{"compound": "Pd5HgSe", "space_group": "P4/mmm", "system": "Te substituting for Se, 1 in 4", "method": "r2SCAN+SOC", "remark": "doubtful: it includes the strain energy of another functional's geometry", "ΔE_sub [eV]": -0.17}
{"compound": "O8Ta2Zn3", "space_group": "C2/c", "system": "Cu-for-Zn substitution (site 2 of 2), 1 in every 6 substituted", "method": "r2SCAN", "lattice parameter a [angstrom]": 8.894, "b-axis lattice constant [angstrom]": 8.507, "unit-cell edge length c [angstrom]": 9.428, "average distance from the dopant site to its 4 nearest neighbors [angstrom]": 1.948, "change in cell volume per atom [%]": -0.245}
{"compound": "PtRh2", "space_group": "I4/mmm", "method": "r2SCAN+SOC", "density of electronic states g(E) within roughly 0.4 eV on either side of the Fermi level [states/eV per atom]": 1.458}
{"compound": "Ni2V3", "space_group": "I4/mmm", "method": "SCAN+rVV10", "remark": "doubtful: it includes the strain energy of another functional's geometry", "formation enthalpy [eV/atom]": -0.18}
{"compound": "OTi3Zn", "space_group": "Cmcm", "system": "neutral Ti vacancy (site 2 of 2), 30 atoms per supercell", "method": "LDA", "density of electronic states g(E) within roughly 0.4 eV on either side of the Fermi level [states/eV per atom]": 0.803}
{"compound": "WPd8", "space_group": "I4/mmm", "method": "PBEsol", "formation enthalpy [eV/atom]": -0.14}
{"compound": "BaGe4Pd6", "space_group": "P-6m2", "system": "Si-for-Ge substitution (9-fold site), 1 in every 12 substituted", "method": "PBEsol", "density of electronic states g(E) within roughly 0.4 eV on either side of the Fermi level [states/eV per atom]": 0.440}
{"compound": "Ba2AlBiO6", "space_group": "Fm-3m", "system": "Ir substituting for Bi, 1 in 4", "method": "LDA", "remark": "doubtful: the moment doesn't fit the electron count, so bands are partly filled on this k-mesh", "computed largest energy gap near the Fermi level [eV]": 1.180, "computed electronic gap between occupied and empty levels [eV]": 0.000}